First-principles data

- cubic CsO4Cl (001) surface (space group F-43m, #216), d_slab = 4.0 Å: DFT (LDA) (remark: doubtful: it includes the strain energy of another functional's geometry) surface energy γ 0.1 J m-2
- baddeleyite-type hafnium(IV) oxide (010) surface, d_slab = 5.2 Å: DFT-PBEsol surface energy γ 2.7 J m-2
- cubic intermetallic CoCuAl (110) surface (space group F-43m, #216), d_slab = 5.8 Å: PET-OMat-S (machine-learned potential) surface energy γ 1.3 J m-2
- rutile ruthenia (100) surface, d_slab = 6.7 Å: SevenNet-l3i5 (machine-learned potential) surface energy γ 1.5 J m-2
- tetragonal SiGeO4 (100) surface (space group P-42_1m, #113), d_slab = 8.7 Å: PET-OMat-S (machine-learned potential) surface energy γ 0.9 J m-2
- BiSbSeTe2 (space group Cm), (010) surface, 4.3 Å film: TPSS (remark: doubtful: it includes the strain energy of another functional's geometry) surface energy γ 0.2 J m-2
- monoclinic MgZn3S3Se (010) surface (space group Cm, #8), d_slab = 3.9 Å: DFT-PBEsol surface energy γ 0.4 J m-2
- hcp elemental cadmium (0001) surface, d_slab = 7.9 Å: PET-OMat-S (machine-learned potential) surface energy γ 0.3 J m-2; vs lab value: Cd (phase not stated): mean surface energy 0.675 J/m² (563 to 573 K)
- Cd2HgSTe2 (space group Imm2), (010) surface, 4.5 Å film: DFT-r2SCAN surface energy γ 0.2 J m-2
- rhombohedral Li2Ag2Cl3Br (11-20) surface (space group R3m, #160), d_slab = 5.7 Å: revPBE+D3(BJ) (remark: doubtful: it includes the strain energy of another functional's geometry) surface energy γ 0.7 J m-2
- TiP (space group P63/mmc), (11-20) surface, 6.9 Å film: PET-MAD-S 1.6 (machine-learned potential) surface energy γ 1.7 J m-2
- ferroelectric lithium metatantalate (11-20) surface, d_slab = 5.2 Å: MACE-MPA-0 (machine-learned potential) surface energy γ 0.9 J m-2